DFT results

| Compound | Case | Functional | Remark | Result |
|---|---|---|---|---|
| gaseous IrHCl⁺ | triplet, cation of: chlorohydridoiridium | ωB97X-D3(BJ) | - | iridium–hydrogen distance 1.532 Å; iridium–chlorine distance 2.119 Å; ∠Cl–Ir–H 92 degrees |
| NH adsorbed on α-cristobalite SiO2(101) with 4.9 single silanols per nm² | coverage 0.61 per nm², intact | r2SCAN+rVV10 | at best metastable, as a reacted form is lower in r2SCAN+rVV10 | min. d(H···N), H-bond with surface O-H as the donor 1.85 Å; largest Δr(N–H) upon adsorption -0.002 Å |